## NdRhBr [R-3m]
rev-vdW-DF2 results
remark: 4f moments left out
magnetic moment per atom: 0.0 μB/atom